With r²SCAN+U, we obtain for CuGeTeO6 (space group C2/c) an energy of formation of -1.29 eV per atom. Calculations on BiMgIn2O6 (space group R3) with r²SCAN shifted to the HSE06 gap yield a calculated onset above band gap of 0.39 eV, an onset of direct absorption at 10 per μm of 1.21 eV, a direct absorption at 589 nm of 0.00 per μm and an efficiency of an ideal solar cell 0.5 μm thick by direct absorption of 12.2 %. Calculations on AgBr6CuTl2 (space group P2_1/c, no. 14) with r²SCAN+U+rVV10 yield a states at the Fermi level of 0.21 per eV per atom. Calculations on Au2NNi6S (space group R-3m, no. 166) with DFT (r2SCAN) yield a states at the Fermi level per eV per atom of its element (Ni 3d) of 0.92, a states at the Fermi level per eV per atom of its element (Au 5d) of 0.082, a states at the Fermi level per eV per atom of its element (N 2p) of 0.36 and a states at the Fermi level per eV per atom of its element (S 3p) of 0.27. Calculations on Ba2IrO6 (space group P63mc) with DFT (r2SCAN) yield a plasma frequency of 0.63 eV, a rms Fermi velocity of 0.88 ×10⁵ m/s, a resistivity times mean free path of 118 ×10⁻¹⁶ Ω m², a lowest plasma frequency of 0.50 eV, a highest plasma frequency of 0.69 eV and a resistivity times mean free path along best axis of 103 ×10⁻¹⁶ Ω m². Calculations on Cs3NpBr6 (space group P21/c) with r²SCAN+rVV10 shifted to the HSE06 gap yield a refractive index at long wavelengths of 1.65, an electronic permittivity of 2.73, a refractive index at 589 nm of 1.68, a birefringence at long wavelengths of 0.020, a birefringence at 589 nm of 0.023 and a Abbe number of 40. With DFT (r2SCAN), we obtain for Nb3SiB (space group Cmcm) a colour CIELAB (L*) of 76, a colour CIELAB (a*) of 1, a colour CIELAB (b*) of 2 and a colour CIELAB (C*) of 2. Calculations on Ga21Ni10Y4 (space group C2/m, no. 12) with DFT (r2SCAN) yield a plasma frequency of 3.63 eV, a rms Fermi velocity of 5.22 ×10⁵ m/s, a resistivity times mean free path of 20.6 ×10⁻¹⁶ Ω m², a lowest plasma frequency of 1.76 eV, a highest plasma frequency of 5.51 eV and a resistivity times mean free path along best axis of 9.37 ×10⁻¹⁶ Ω m². With DFT (r2SCAN), we obtain for Ge2Ru2Y3 (space group Pbcm, no. 57) a mean Bader charge (Y) of 1.59 e, a mean Bader charge (Ru) of -1.35 e and a mean Bader charge (Ge) of -1.03 e. Calculations on O19Ta6Th2 (space group P6_3/mcm, no. 193) with DFT (r2SCAN) yield a distance to the next valence band of 0.00 eV. With DFT (r2SCAN), we obtain for Y2CoRuZn (space group Imm2) a shear modulus of 32.0 GPa, a Young's modulus of 86.3 GPa, a Poisson ratio of 0.35, a density of 6.93 g/cm³, a hydrostatic bulk modulus of 94.5 GPa and a universal anisotropy index of 0.37. Calculations on Co16Sc6Si7 (space group Fm-3m, no. 225) with DFT (r2SCAN) yield a states at the Fermi level of 0.67 per eV per atom. With r²SCAN shifted to the HSE06 gap with spin–orbit coupling, we obtain for LiSrBiS3 (space group P21/m) a calculated onset above band gap of 0.05 eV, an onset of direct absorption at 10 per μm of 2.38 eV, a direct absorption at 589 nm of 2.8 per μm and an efficiency of an ideal solar cell 0.5 μm thick by direct absorption of 22.4 %. Calculations on CdPSbSr2 (space group Cmc2_1, no. 36) with hybrid DFT (HSE06) yield a calculated band gap of 1.03 eV. With DFT (r2SCAN), we obtain for PS12Zr7 (space group R-3, no. 148) a field gradient Vzz (P) of -1.14 ×10²¹ V/m² and a field gradient's asymmetry (P) of 0.00. Calculations on AlCrTa (space group Amm2, no. 38) with DFT (r2SCAN) yield a resistivity times mean free path along worst axis of 40.6 ×10⁻¹⁶ Ω m².